DFT results

HCl attack on a SiH2(GeH3)-GeH3 cluster representing SiGe with Si–Ge bond rupture in aqueous medium, with 3 extra waters treated explicitly, 1 mol L⁻¹ preassembled etchant, direct pathway involving no adduct; r²SCAN-D4/SMD//B3LYP-D4 (remark: this method missed its lab check; in ωB97M-V/SMD it lies below a neighboring minimum, so is no barrier from that side); G(TS2) − G(separated reactants) for H transfer at 25 °C: 113.1 kJ/mol
H3O⁺-promoted hydrolysis of the Si–N bond of the Si3N4 model cluster Si(NHSiH3)(NH2)2-NH2 in water, 3 added explicit waters, c(etchant) = 1 mol/L, along the associative path; LC-ωPBE-D3(BJ)/SMD//B3LYP-D4 (remark: this method missed its lab check; in ωB97M-V/SMD it lies below a neighboring minimum, so is no barrier from that side); G(TS2) − G(separated reactants) for H transfer at 25 °C: -18.3 kJ/mol; Gibbs free energy of TS3 (2 H transfers) relative to the separated reactants at 25 °C: -6.8 kJ/mol
the aqueous cleavage of the Si-N bond of Si(OH)3-NH2 (a cluster model of silicon nitride) by OH⁻, no further explicit waters, etchant at 1 mol/L, associative path; r²SCAN-D4/SMD//B3LYP-D4 (remark: this method missed its lab check; in ωB97M-V/SMD it lies below a neighboring minimum, so is no barrier from that side; with so few waters the separated reactants lie too high, so the etchant seems too reactive); Gibbs free energy of TS2 (Si–N bond cleavage) relative to the separated reactants at 25 °C: -25.0 kJ/mol
Si–O bond cleavage by HCl in the low-k organosilicate cluster model Si(CH3)(OH)2-OSiH3 in aqueous solution, associative mechanism, 3 additional explicit waters, preformed etchant complex at 1 mol/L; DLPNO-CCSD(T)/CBS//B3LYP-D4 plus ωB97M-V/SMD solvation (remark: this method missed its lab check; in ωB97M-V/SMD it lies below a neighboring minimum, so is no barrier from that side); Gibbs free energy of TS2 (Si–O bond cleavage) relative to the separated reactants at 25 °C: 83.2 kJ/mol
NH3-promoted aqueous hydrolysis of the Si-Si bond of Si(SiH3)(OH)2-SiH3 (Si cluster model), 3 added explicit waters, c(etchant) = 1 mol/L, along the associative path; PBE0-D3(BJ)/SMD//B3LYP-D4 (remark: this method missed its lab check; in ωB97M-V/SMD it lies below a neighboring minimum, so is no barrier from that side); ΔG‡ measured from the separated reactants at 25 °C (TS2: Si–Si scission and H transfer): 40.1 kJ/mol
Si–C acid hydrolysis by H3O⁺(aq) in SiC or SiCO modeled as a Si(OH)2F-CH2SiH3 cluster, extra explicit H2O: 3, etchant: 1 mol/L, pathway: direct, no adduct; ωB97M-V/SMD//B3LYP-D4 (remark: this method missed its lab check; no saddle was found, so a constrained structure stands in for it; probably too high, as the hydronium must stay beside the bond); Gibbs energy of the second transition state relative to the separated reactants (Si-O forms, Si-C breaks and H transfer, 25 °C): 170.5 kJ/mol
Si–Ge bond cleavage in SiH2(GeH3)-GeH3 (a cluster model of SiGe) by F⁻ in aqueous solution, 3 added explicit waters, c(etchant) = 1 mol/L, along the associative path; LC-ωPBE-D3(BJ)/SMD//B3LYP-D4 (remark: this method missed its lab check; no saddle was found, so a constrained structure stands in for it); Gibbs free energy of TS2 (Si–Ge bond cleavage) relative to the separated reactants at 25 °C: 96.6 kJ/mol; TS3 free energy referenced to the free reactants (Si-O bond making, 25 °C): 101.3 kJ/mol
aqueous reaction Si(NHSiH3)3-NH2 + F⁻ (Si–N cleavage, SiN_x cluster model), 3 added explicit waters, c(etchant) = 1 mol/L, along the associative path; PBE0-D3(BJ)/SMD//B3LYP-D4 (remark: this method missed its lab check; in ωB97M-V/SMD it lies below a neighboring minimum, so is no barrier from that side); G(TS2) − G(separated reactants) for H transfer at 25 °C: 39.1 kJ/mol
V–O bond cleavage in VO(OH)2-OVO(OH)2 (a cluster model of V2O5) by H2O2 in aqueous solution with the reagent's O–O bond left intact, 3 additional explicit water molecules, 1 M etchant, pathway in which the metal first binds the incoming group; PBE0-D3(BJ)/SMD//B3LYP-D4 (remark: this method missed its lab check; in ωB97M-V/SMD it lies below a neighboring minimum, so is no barrier from that side; includes the metal's uptake of water; the metal may hold too few waters; forms with a further bridge, which can be much lower, were left out); G(TS2) − G(separated reactants) for H transfer at 25 °C: 31.1 kJ/mol
hydrolytic scission of the Si–N linkage of Si(NHSiH3)2F-NHSiH3, a molecular model of silicon nitride, facilitated by 1,2-diaminoethane in aqueous medium, 3 added explicit waters, c(etchant) = 1 mol/L, along the associative path; PBE0-D3(BJ)/SMD//B3LYP-D4 (remark: this method missed its lab check; in ωB97M-V/SMD it lies below a neighboring minimum, so is no barrier from that side); G(TS2) − G(separated reactants) for H transfer at 25 °C: 26.3 kJ/mol
the aqueous cleavage of the Si-Ge bond of SiH3-GeH3 (a cluster model of SiGe) by HF2⁻, 3 further explicit waters, etchant at 1 mol/L, associative path; LC-ωPBE-D3(BJ)/SMD//B3LYP-D4 (remark: this method missed its lab check; no saddle was found, so a constrained structure stands in for it); Gibbs free energy of TS2 (Si–Ge bond cleavage) relative to the separated reactants at 25 °C: 92.6 kJ/mol
aqueous-phase hydrolysis of the Ga-P linkage by water in the GaCl2(H2O)-PH2 cluster representing GaP, hydrolysis in pure water, 3 additional explicit water molecules; PBE0-D3(BJ)/SMD//B3LYP-D4 (remark: this method missed its lab check; in ωB97M-V/SMD it lies below a neighboring minimum, so is no barrier from that side; includes the metal's uptake of water; the metal may hold too few waters); Gibbs free energy of TS2 (Ga–P bond cleavage) relative to the separated reactants at 25 °C: 16.9 kJ/mol